Task: estimate the DFT-r2SCAN result for CaAuMnSi2 [I-4m2].
Answer: density 6.333 g/cm³, mean distance to the nearest neighbour 2.589 Å, lattice constant a 4.195 Å, lattice constant c 10.38 Å and mean distance from the Au site to its 4 nearest neighbours 2.534 Å

Q: What does DFT-r2SCAN give for ordered Mg0.5Zn0.5S [R3m]?
A: The density is 3.026 g/cm³, the mean distance to the nearest neighbour is 2.363 Å, the lattice constant a is 3.904 Å, the lattice constant c is 19.18 Å and the mean distance from the Zn site to its 4 nearest neighbours is 2.365 Å.

Task: estimate the DFT-HSE06 result for In2PSb [Pmc21].
Answer: density 5.283 g/cm³, mean distance to the nearest neighbour 2.630 Å, lattice constant a 4.386 Å, lattice constant b 7.605 Å, lattice constant c 7.207 Å and mean distance from the In site to its 4 nearest neighbours 2.696 Å

Q: What does DFT-HSE06 give for ordered BaMgSe0.5S1.5 [Pmm2]?
A: The density is 3.958 g/cm³, the mean distance to the nearest neighbour is 2.687 Å, the lattice constant a is 4.275 Å, the lattice constant b is 5.083 Å, the lattice constant c is 9.626 Å and the mean distance from S to its nearest neighbour is 2.519 Å.

Task: estimate the DFT-r2SCAN result for BiO5Ta [C2/c].
Answer: density 6.546 g/cm³, mean distance to the nearest neighbour 1.904 Å, lattice constant a 7.222 Å, lattice constant b 9.465 Å, lattice constant c 7.536 Å and β of the conventional cell 112.2 °

Task: estimate the DFT-r2SCAN result for FeNi2Ge [Fm-3m].
Answer: density 8.761 g/cm³, mean distance to the nearest neighbour 2.474 Å, lattice constant a 5.712 Å and mean distance from the Ni site to its 8 nearest neighbours 2.474 Å

Task: estimate the DFT-PBEsol result for CGe7Sn4 [P3m1].
Answer: density 5.606 g/cm³, mean distance to the nearest neighbour 2.449 Å, lattice constant a 4.061 Å, lattice constant c 20.64 Å and mean distance from the C site to its 4 nearest neighbours 2.285 Å

Q: What does DFT-r2SCAN give for CuAgGa2Se4 [I-4]?
A: The density is 5.577 g/cm³, the mean distance to the nearest neighbour is 2.451 Å, the lattice constant a is 5.785 Å, the lattice constant c is 11.15 Å, the mean distance from Cu to its 4 nearest neighbours is 2.433 Å and the mean distance from Ag to its 4 nearest neighbours is 2.614 Å.